formula & method & remark & migration barrier of the pair of substitutional Ga and a vacancy on Cu sites [eV] \\
\hline
intragranular diffusion of Ga in bulk Cu & GGA-PBEsol & the same calculation in r2SCAN missed its lab check & 0.84 \\